DFT results

Task: estimate the r2SCAN+rVV10 result for LaTiSb3 in Pbcm.
Answer: principal component of the electric field gradient at the lanthanum site -3.88 ×10²¹ V/m², EFG asymmetry (La) 0.62, La NQCC (absolute value) 19.3 MHz, highest ν_NQR(La) 3.98 MHz, principal component of the electric field gradient at the titanium site -3.29 ×10²¹ V/m² and EFG asymmetry (Ti) 0.14

Q: What does DFT-r2SCAN give for cubic Zr6GaBi intermetallic in Pm-3?
A: The principal component of the electric field gradient at the zirconium site is 8.59 ×10²¹ V/m², the EFG asymmetry (Zr) is 0.46, the Zr NQCC (absolute value) is 36.6 MHz, the highest ν_NQR(Zr) is 10.6 MHz, the principal component of the electric field gradient at the gallium site is 0.00 ×10²¹ V/m² and the principal component of the electric field gradient at the bismuth site is 0.00 ×10²¹ V/m².

Task: estimate the DFT-r2SCAN result for tetragonal DyMgSn intermetallic in I4/mmm.
Answer: principal component of the electric field gradient at the magnesium site 0.47 ×10²¹ V/m², EFG asymmetry (Mg) 0.30, Mg NQCC (absolute value) 2.25 MHz, highest ν_NQR(Mg) 0.664 MHz, principal component of the electric field gradient at the tin site 6.57 ×10²¹ V/m² and EFG asymmetry (Sn) 0.00

Q: What does DFT-r2SCAN give for monoclinic Ti20Si12C in P2/m?
A: The principal component of the electric field gradient at the carbon site is -0.40 ×10²¹ V/m² and the EFG asymmetry (C) is 0.32.

Q: What does r2SCAN+rVV10 give for orthorhombic rubidium gold bismuth phosphide Rb4Au2BiP in Amm2?
A: The principal component of the electric field gradient at the bismuth site is -33.4 ×10²¹ V/m², the EFG asymmetry (Bi) is 0.18, the Bi NQCC (absolute value) is 341 MHz, the highest ν_NQR(Bi) is 56.7 MHz, the principal component of the electric field gradient at the phosphorus site is -3.62 ×10²¹ V/m² and the EFG asymmetry (P) is 0.08.

Task: estimate the DFT-r2SCAN result for rhombohedral Ca2Au12Zn5 intermetallic in R-3m.
Answer: principal component of the electric field gradient at the calcium site 2.04 ×10²¹ V/m², EFG asymmetry (Ca) 0.00, Ca NQCC (absolute value) 2.01 MHz and highest ν_NQR(Ca) 0.431 MHz

Task: estimate the DFT-r2SCAN result for tetragonal In4Ga5 intermetallic in I4/mmm.
Answer: principal component of the electric field gradient at the indium site 2.55 ×10²¹ V/m², EFG asymmetry (In) 0.97, In NQCC (absolute value) 47.6 MHz and highest ν_NQR(In) 7.29 MHz

Q: What does DFT-r2SCAN give for tetragonal LaAgGa5 intermetallic in P4/mmm?
A: The principal component of the electric field gradient at the silver site is -1.06 ×10²¹ V/m² and the EFG asymmetry (Ag) is 0.00.